Computed values

Compound & Symmetry & Case & Functional & Remark & Surface formation energy [J/m2] \\
\hline
CuBe$_{3}$AlO$_{5}$ (01$\bar{1}$2) surface & #166 & - & r2SCAN+U & - & 1.46 \\
SiPoO4 & I41/amd & (301) surface & r2SCAN & - & 0.75 \\
SrCa$_{2}$Cu$_{2}$ZnSi$_{3}$ (334) surface & #63 & - & LDA & - & 1.16 \\
TlCo3O6 & Cmcm & (001) surface, no spin & r2SCAN & may be polar & 0.50 \\
LiMgAs & F-43m & (331) surface & r2SCAN+rVV10 & - & 0.84 \\
YNiSi$_{3}$ (001) surface & #65 & ISPIN = 1 & r2SCAN & - & 1.77 \\
HfNiCu$_{2}$ (100) surface & #59 & ISPIN = 1 & r2SCAN & - & 1.99 \\
ZnBeSe$_{2}$ (100) surface & #31 & - & r2SCAN & - & 0.37 \\
mercury pyroantimonate (110) surface & #227 & - & r2SCAN & may be polar & 1.52 \\
pyrochlore cadmium pyroantimonate (111) surface & - & - & r2SCAN & may be polar & 1.60 \\
ordered W$_{0.5}$Mo$_{0.5}$SeS (11$\bar{2}$0) surface & #156 & - & r2SCAN+rVV10 & - & 2.01 \\
MoGeSi & Pnma & (101) surface & r2SCAN & - & 1.98 \\
Pt$_{9}$Si$_{2}$As$_{6}$ (110) surface & #225 & - & r2SCAN+rVV10 & - & 1.18 \\
Ti$_{3}$TaN$_{4}$ (310) surface & #221 & - & r2SCAN+rVV10 & - & 2.31 \\
TlAgMgHgS$_{4}$ (123) surface & #82 & - & r2SCAN & may be polar & 0.46 \\
YOsIr (101) surface & #38 & - & r2SCAN & - & 2.10 \\
Cd$_{13}$TeS$_{12}$ (4$\bar{1}$$\bar{3}$2) surface & #148 & - & r2SCAN+rVV10 & - & 0.54 \\
Zr$_{2}$TaRe$_{3}$ (11$\bar{2}$3) surface & #166 & - & r2SCAN & - & 2.96 \\
manganese telluride (111) surface & #216 & - & r2SCAN+rVV10 & may be polar & 0.58 \\
manganese aluminum (100) surface & #12 & - & r2SCAN & - & 1.36 \\
NaCuZnTe$_{2}$ (20$\bar{2}$1) surface & #156 & - & r2SCAN & - & 0.25 \\
CsSc$_{2}$Si$_{2}$Te$_{2}$ (0001) surface & #164 & - & r2SCAN & - & 0.38 \\
Zr$_{5}$AgIn$_{2}$ (411) surface & #140 & - & r2SCAN & - & 1.56 \\
CoPt3Al4 & Im-3m & (211) surface & r2SCAN & - & 1.56 \\
TlBa$_{2}$TaO$_{6}$ (01$\bar{1}$2) surface & #148 & - & r2SCAN & - & 1.06 \\
LiCuAl$_{2}$Ge$_{4}$N$_{8}$ (010) surface & #1 & - & r2SCAN & - & 1.81 \\
Ga11AlO18 & Cm & (40-1) surface & r2SCAN+rVV10 & - & 1.38 \\
VSeS (101) surface & #74 & - & r2SCAN & perhaps lowered by a distortion & 0.23 \\
MnFe5Si4 & R-3m & (11-20) surface & r2SCAN & - & 2.08 \\
Na2BiSbO6 & Pnn2 & (010) surface & r2SCAN & - & 1.01 \\
beta-FeMoO4 & C2/m & (110) surface & r2SCAN+U+rVV10 & - & 0.41 \\
BaAl2C2 & P-3m1 & (0001) surface & r2SCAN & - & 0.73 \\